Computed values

We ran PET-OMAD-S (machine-learned potential) on neutral interstitial C in Si7C (I-42m) (in the silicon-rich limit, using a cell of 32 atoms) and found that its formation energy E_f is 2.05 eV.
We ran rMS-RPBEl on a neutral Ga antisite on the Mg site (next to 1 Ga, 10 Mg and 1 Mn) in Mg14MnGa (P-6m2) (48-atom cell, chemical potentials of the pure elements) (remark: doubtful: it includes the strain energy of another functional's geometry) and found that its formation energy E_f is -0.31 eV.
When a neutral missing Sb atom (site 1 of 2) in Ca8Sb5Te (I-4) (28-atom cell, chemical potentials of the pure elements) is calculated with TM (remark: doubtful: it includes the strain energy of another functional's geometry), the formation energy E_f is 1.68 eV.
When a neutral N vacancy (site 2 of 4) in ZrTi4NbN6 (P2/m) (24-atom cell, from the pure elements) is calculated with vdW-DF-cx (remark: doubtful: it includes the strain energy of another functional's geometry), the formation energy E_f is 3.13 eV.
When neutral interstitial Se in NaAuPbSe2 (P-1) (30-atom cell, chemical potentials of the pure elements) is calculated with r2SCAN+SOC (remark: doubtful: it includes the strain energy of another functional's geometry), the formation energy E_f is 0.94 eV.
We ran hybrid DFT (HSE06) on a neutral missing Zr atom in Zr2AuC (P6_3/mmc) (32-atom cell, chemical potentials of the pure elements) (remark: doubtful: it includes the strain energy of another functional's geometry) and found that its formation energy E_f is 4.51 eV.
We ran hybrid DFT (HSE06) on a neutral Ge antisite on the Au site (site 2 of 3) in La2Au4AgGe3 (P-4m2) (30-atom cell, chemical potentials of the pure elements) (remark: doubtful: it includes the strain energy of another functional's geometry) and found that its formation energy E_f is 0.84 eV.
We ran rev-vdW-DF2 on neutral interstitial Hf in HfTi2SnS8 (P2/m) (24-atom cell, chemical potentials of the pure elements) and found that its formation energy E_f is -3.27 eV.
When a neutral missing Mg atom in Mg2NiGa8 (P4/mmm) (33-atom cell, chemical potentials of the pure elements) is calculated with hybrid DFT (HSE06) (remark: doubtful: it includes the strain energy of another functional's geometry), the formation energy E_f is 0.21 eV.
We ran DFT (r2SCAN) on a neutral Zn antisite on the Ge site in CaZnGe (P6_3/mmc) (24-atom cell, chemical potentials of the pure elements) and found that its formation energy E_f is 1.42 eV.
We ran r2SCAN+D4 on a neutral S interstitial in CdHg4SSe4 (Imm2) (30-atom cell, from the pure elements) and found that its formation energy E_f is 1.02 eV.
We ran LAK on neutral interstitial K in anti-K2NiF4-type K4OBr2 (35-atom cell, chemical potentials of the pure elements) (remark: doubtful: it includes the strain energy of another functional's geometry) and found that its formation energy E_f is 1.16 eV.
We ran HSE06+D3(BJ) on a neutral missing Te atom (site 1 of 2) in Sb4Te2Se (C2/m) (42-atom cell, chemical potentials of the pure elements) (remark: doubtful: it includes the strain energy of another functional's geometry) and found that its formation energy E_f is 2.18 eV.
We ran DFT (r2SCAN) on a neutral Pt antisite on the Pd site in Fe12PtPd3 (Im-3m) (32-atom cell, chemical potentials of the pure elements) and found that its formation energy E_f is -0.69 eV.
When a neutral missing Sc atom (site 3 of 3) in Sc5CuZn4 (P4/mmm) (40-atom cell, chemical potentials of the pure elements) is calculated with PET-OMAD-S (machine-learned potential), the formation energy E_f is 1.99 eV.
When a neutral missing Co atom in Ti5Co (P6_3/mmc) (in the titanium-rich limit, using a cell of 36 atoms) is calculated with hybrid DFT (HSE06) (remark: doubtful: it includes the strain energy of another functional's geometry), the formation energy E_f is 1.31 eV.
We ran MS2 on a neutral Ru vacancy in RuOsSe4 (P2/m) (24-atom cell, from the pure elements) (remark: doubtful: it includes the strain energy of another functional's geometry) and found that its formation energy E_f is 2.28 eV.
When a neutral Se-on-S antisite (site 2 of 2) in Hf3ZrS2Se6 (P3m1) (36-atom cell, from the pure elements) is calculated with DFT-PBEsol (remark: doubtful: it includes the strain energy of another functional's geometry), the formation energy E_f is 0.37 eV.
When a neutral missing Al atom (site 2 of 2) in LiAgAl2S4 (I-4) (32-atom cell, chemical potentials of the pure elements) is calculated with DFT (r2SCAN), the formation energy E_f is 6.98 eV.
We ran DFT (LDA) on a neutral S antisite on the Se site in Rb2Cd2SSe2 (C2/m) (28-atom cell, chemical potentials of the pure elements) (remark: doubtful: it includes the strain energy of another functional's geometry) and found that its formation energy E_f is -0.09 eV.
When a neutral Zn-on-Au antisite (15-fold site) in CaAu6Zn6 (P6/mmm) (39-atom cell, from the pure elements) is calculated with PET-MAD-S 1.6 (machine-learned potential), the formation energy E_f is 0.13 eV.
When a neutral missing O atom in CsC2O2 (C2/m) (40-atom cell, chemical potentials of the pure elements) is calculated with hybrid DFT (HSE06) (remark: doubtful: it relaxed to a cell whose proportions differ from the given one's by over 8%), the formation energy E_f is 4.30 eV.
We ran PET-MAD-S 1.6 (machine-learned potential) on a neutral missing Ga atom (site 3 of 3) in HfRh4Ga3 (P4/mmm) (32-atom cell, chemical potentials of the pure elements) and found that its formation energy E_f is 1.73 eV.
When a neutral Cu vacancy (5-fold site) in RuCu2O5 (C2/m) (32-atom cell, from the pure elements) is calculated with DFT-PBEsol, the formation energy E_f is 1.21 eV.